[harmonic transition-state theory on RPBE//rev-vdW-DF2] SiHCl₃* → SiHCl₂* + Cl* on Si-terminated RhSi(011) (MnP type, b < a < c) with 10.1 F nm⁻² preadsorbed, periodic surface cell of 1.58 square nanometres (remark: the layer has a lower arrangement that the search missed; the surface itself rearranges; counts from the reactant's rearranged layer; the top may be too high, as its layer is in a higher form than the reactant's; may include a further rebuilding of the surface): common logarithm of the reaction probability per surface collision from the gas phase at 300 °C, layer blocking not included = -34.1
[LAK on r2SCAN geometries] non-crystalline In-Ga oxide of metal composition In:Ga = 1:2, O atom (bonded to 2 In and 2 Ga; 3.32 Å from the defect) at interstitial H (charge -1; as a hydroxyl; nearest metals Ga at 2.5 Å, Ga at 2.6 Å, In at 2.9 Å, In at 3.1 Å and Ga at 3.3 Å) (remark: such values missed their lab check; a learned potential made the glass; it may ionize in a larger cell; metals trap two of the electrons, and in HSE06 such forms are almost never as stable as charge +1): ¹⁷O QCC (C_Q) = -2.13 MHz
[r2SCAN+rVV10//rev-vdW-DF2] CH3 adsorbed on Ir(111) precovered with 3.9 CO per nm², 1.03 nm² cell (remark: the same calculation in rev-vdW-DF2 missed its lab check on clean surfaces): adsorbate binding energy (negative = attractive) = -1.99 eV, ΔE_ads relative to the clean surface (positive = weaker adsorption) = 0.16 eV
[r2SCAN meta-GGA] non-crystalline Ga-Zn oxide of metal composition Ga:Zn = 1:1, O atom (bonded to 1 Ga and 3 Zn; 2.73 Å from the defect) (the lower in shift of 2 such) at an O vacancy (charge +2; the missing O was bonded to 2 Ga and 2 Zn; nearest metals Ga at 1.8 Å, Ga at 2.0 Å, Zn at 2.1 Å, Zn at 2.6 Å and Zn at 3.4 Å) (remark: not checked against measurements; a learned potential made the glass; without the cell's charged background, about 0.2 eV higher per unit of positive charge; with the core hole its sign may differ): initial-state O 1s binding energy relative to the average for oxygen in the defect-free film = 0.16 eV, initial-state O 1s core-level shift (CLS) from the same atom's binding energy in the pristine structure = 0.48 eV
[r2SCAN on r2SCAN+rVV10 geometries] pristine surface of amorphous Al₂O₃, C atom (bonded to 2 O and C) of intact adsorbed acetic acid, coverage = 0.90/nm2 (remark: one small patch, and a learned potential made the glass; at best metastable, as a reacted form is lower; less sure, as electrons probably drifted into a level that the hole pulls down): Bader atomic charge q(C) in the core-hole final state, hole charge counted = 0.47 e, ΔN_Bader of the adsorbate (core-hole state minus ground state, overestimates charge transfer) = 0.34
[PBEsol on HSE06 geometries] orthorhombic hafnium(IV) oxide (HfO₂) (Pca2₁), complex formed by substitutional N on the O site and substitutional N on the O site, charge +1, spin 1/2, on the O site with 3 Hf at a mean 2.10 Å and the O site with 3 Hf at a mean 2.10 Å, about C1 symmetry, nucleus: Hf with 5 O at 2.03 to 2.19 Å and 2 N at 2.05 to 2.19 Å, 2.05 Å from the atom with the most spin (remark: the electron may be partly the host's own; the isotropic part lacks core polarization): isotropic hyperfine coupling constant of ¹⁷⁷Hf = -12.3 MHz, ¹⁷⁷Hf dipolar HFC A_dip (A∥ = A_iso + 2A_dip) = 1.69 MHz
[PBE0-D3(BJ)//ωB97X-D3(BJ)] the gas-phase ion-pair formation e⁻ + Ni(NMe2) → Ni⁻ + NMe2⁺ (rearranged) + e⁻ (remark: not checked against measurements; the double hybrid and the other functionals disagree): thermochemical threshold Eth(0 K) = 6.96 eV
[optB88-vdW//rev-vdW-DF2] fragmentation of adsorbed Hf(N(CH₃)₂)3 into surface-bound Hf(N(CH₃)₂)2 and N(CH₃)₂ species on the (100) face of HfN terminated by hafnium and nitrogen (remark: the same calculation in rev-vdW-DF2 missed its lab check): Ea from the adsorbed reactant = 1.04 eV
[r2SCAN+rVV10] α-cristobalite SiO₂(101) with a single-silanol density of 4.9 nm⁻², reaction In-O-H* + Zr(NMe2)4 → In-O-Zr(NMe2)3* + HNMe2 (next cycle's ligand exchange; following O-H* + InMe3 → O-InMe2* + CH4 and then O-InMe2* + H2O → O-InMe(OH)* + CH4 and then O-InMe(OH)* + H2O → O-In(OH)2* + CH4; the grafted In is bonded to one O and one OH of the surface), computational cell spanning 1.63 nm^2 (remark: the starting surface has a lower form; charges from the smooth valence density): Bader charge on the reacting O atom in the transition state = -1.32 e, Bader charge on the reacting H atom in the transition state = 0.60 e, Bader charge on the reacting Zr atom in the transition state = 2.39 e, Bader charge on the reacting N atom in the transition state = -1.28 e
[G₀W₀@r2SCAN + r2SCAN relaxation energies] hexagonal La2O3 (P-3m1), Ir on La's site (remark: spin-orbit coupling matters here, and is left out; less sure for a partly filled d or f shell; r2SCAN misplaces the host's 4f levels; the host's gap may be too narrow; not converged with the cell's size; not checked against measurements): (-1/-2) CTL above the VBM = 3.19 eV
[r2SCAN+rVV10] N adsorbed on free-standing monolayer 1T-SnSe₂ (remark: the same atoms are lower as another defect; not checked against measurements): binding energy of the free neutral atom to the sheet (positive if bound) = 1.99 eV
[rev-vdW-DF2] AlH(hfac) adsorbed on Cu(111), hfac: hexafluoroacetylacetonate: C-F bond length of the adsorbed species = 1.35 Å